Calculated properties

We ran DFT-r2SCAN on a random substitutional alloy of Ni₂Hf₀.₅Ta₀.₅Al (space group Fm-3m) and found that its atomic volume is 13.4 Å³ per atom.